Computed values

formula; symmetry; case; theory; remark; substitutional energy [eV]
CGeSi₂; R3m; B_C defect, 1 in 7; rev-vdW-DF2; doubtful; -1.55
Ge3Si; R-3m; B substituting for Si, 1 in 8; PET-OMAD-S (machine-learned potential); -; 0.64